First-principles data

When HfCl4 adsorbed on a full inhibitor layer of ethanethiol (bound by EtSH → C2H5S* + ½ H2; 6.3 per nm²) on bare Ru(0001) slab (1.57 nm² cell) is calculated with r²SCAN+rVV10, the minimum interatomic distance between Hf of the adsorbed molecule and H of the inhibitor layer is 3.04 Å, the height of the precursor's Hf relative to the undisturbed layer's topmost non-H atom is 3.2 Å and the q_Bader of the adsorbed molecule is -0.04 e.

We ran r²SCAN+rVV10 on HfCl4 adsorbed on a full inhibitor layer of butylphosphonic acid (bound by BuPO3H2 → PC4H10O3* + ½ H2; 5.6 per nm²) on pristine TiN(100) (1.78 nm² cell) (remark: its electronic state is in doubt) and found that its minimum interatomic distance between Hf of the adsorbed molecule and H of the inhibitor layer is 3.08 Å, its height of the precursor's Hf relative to the undisturbed layer's topmost non-H atom is 3.4 Å and its q_Bader of the adsorbed molecule is 0.00 e.

We ran r²SCAN+rVV10 on tetrakis(dimethylamido)hafnium adsorbed on a full inhibitor layer of butanethiol (bound by BuSH + OH* → C4H9S* + H2O; 5.7 per nm²) on w-CoO(0001) with a bridging OH density of 5.7 × 10¹⁴ cm⁻² (Co native oxide model) (1.40 nm² cell) and found that its minimum interatomic distance between Hf of the adsorbed molecule and H of the inhibitor layer is 3.37 Å, its height of the precursor's Hf relative to the undisturbed layer's topmost non-H atom is 4.0 Å and its q_Bader of the adsorbed molecule is 0.02 e.

We ran r²SCAN+rVV10 on tetrakis(tert-butoxo)hafnium adsorbed on a full inhibitor layer of acetylacetone (enol) (bound by Hacac → C5H7O2* + ½ H2; 2.7 per nm²), less one molecule per cell, on bare Cu(111) (1.48 nm² cell) (remark: the inhibitors move aside, over an unknown barrier) and found that its minimum interatomic distance between Hf of the adsorbed molecule and H of the inhibitor layer is 3.20 Å, its height of the precursor's Hf relative to the undisturbed layer's topmost non-H atom is 3.2 Å and its q_Bader of the adsorbed molecule is -0.04 e.

When tetrakis(dimethylamido)hafnium adsorbed on a full inhibitor layer of pivalic acid (bound by tBuCOOH + OH* → C5H9O2* + H2O; 3.3 per nm²), less one molecule per cell, on a-HfO2 slab with 6.7 surface OH per nm² (1.19 nm² cell) is calculated with r²SCAN+rVV10 (remark: one patch of a glass that a learned potential made), the minimum interatomic distance between Hf of the adsorbed molecule and H of the inhibitor layer is 3.29 Å, the height of the precursor's Hf relative to the undisturbed layer's topmost non-H atom is -0.7 Å and the q_Bader of the adsorbed molecule is 0.02 e.

We ran r²SCAN+rVV10 on HfCl4 adsorbed on a full inhibitor layer of butanethiol (bound by BuSH → C4H9S* + H*; 4.4 per nm²) on bare NiSi(010) slab cut from the Pnma cell with b as its shortest edge (1.13 nm² cell) (remark: the slab has a lower form) and found that its minimum interatomic distance between Hf of the adsorbed molecule and H of the inhibitor layer is 3.28 Å, its height of the precursor's Hf relative to the undisturbed layer's topmost non-H atom is 0.7 Å and its q_Bader of the adsorbed molecule is 0.01 e.

We ran r²SCAN+rVV10 on HfCl4 adsorbed on a full inhibitor layer of acetic acid (bound by AcOH → C2H3O2* + H*; 3.2 per nm²), less one molecule per cell, on pristine C54-TiSi2(001) (1.57 nm² cell) (remark: the slab has a lower form) and found that its minimum interatomic distance between Hf of the adsorbed molecule and H of the inhibitor layer is 1.98 Å, its minimum Hf(molecule)–Si(surface) distance is 2.77 Å, its minimum Cl(molecule)–Ti(surface) distance is 2.42 Å, its height of the precursor's Hf relative to the undisturbed layer's topmost non-H atom is -1.6 Å and its q_Bader of the adsorbed molecule is -0.52 e.

When HfCl4 adsorbed on a full inhibitor layer of butanal (bound by butanal → C4H7O* + ½ H2; 6.1 per nm²), less one molecule per cell, on bare Co(0001) slab (1.47 nm² cell) is calculated with r²SCAN+rVV10 (remark: the reference layer relaxed to a lower form), the minimum interatomic distance between Hf of the adsorbed molecule and H of the inhibitor layer is 3.21 Å, the height of the precursor's Hf relative to the undisturbed layer's topmost non-H atom is 3.0 Å and the q_Bader of the adsorbed molecule is 0.00 e.

When HfCl4 adsorbed on a full inhibitor layer of acetylacetone (enol) (bound by Hacac + OH* → C5H7O2* + H2O; 2.8 per nm²) on Cu2O(100) with 5.6 bridging OH per nm² (a model of copper's native oxide) (1.43 nm² cell) is calculated with r²SCAN+rVV10, the minimum interatomic distance between Hf of the adsorbed molecule and H of the inhibitor layer is 3.19 Å, the height of the precursor's Hf relative to the undisturbed layer's topmost non-H atom is 2.7 Å and the q_Bader of the adsorbed molecule is 0.00 e.

When tetrakis(dimethylamido)hafnium adsorbed on a full inhibitor layer of aniline (bound by aniline + OH* → C6H6N* + H2O; 4.5 per nm²) on amorphous Al2O3 with 7.2 OH per nm² (1.11 nm² cell) is calculated with r²SCAN+rVV10 (remark: one patch of a glass that a learned potential made; the slab has a lower form), the minimum interatomic distance between Hf of the adsorbed molecule and H of the inhibitor layer is 3.10 Å, the height of the precursor's Hf relative to the undisturbed layer's topmost non-H atom is 3.3 Å and the q_Bader of the adsorbed molecule is 0.01 e.

We ran r²SCAN+rVV10 on methoxo(methyl)bis(methylcyclopentadienyl)hafnium adsorbed on a full inhibitor layer of ethanol (bound by EtOH → C2H5O* + ½ H2; 6.7 per nm²), less one molecule per cell, on bare W(110) slab (1.48 nm² cell) (remark: the reference layer relaxed to a lower form) and found that its minimum interatomic distance between Hf of the adsorbed molecule and H of the inhibitor layer is 3.34 Å, its height of the precursor's Hf relative to the undisturbed layer's topmost non-H atom is 3.3 Å and its q_Bader of the adsorbed molecule is 0.00 e.

When HfCl4 adsorbed on a full inhibitor layer of 3-hexyne (bound by hexyne → C6H9* + ½ H2; 3.3 per nm²), less one molecule per cell, on bare Mo(110) slab (1.54 nm² cell) is calculated with r²SCAN+rVV10 (remark: it binds more strongly between the inhibitors), the minimum interatomic distance between Hf of the adsorbed molecule and H of the inhibitor layer is 2.85 Å, the height of the precursor's Hf relative to the undisturbed layer's topmost non-H atom is 1.7 Å and the q_Bader of the adsorbed molecule is -0.05 e.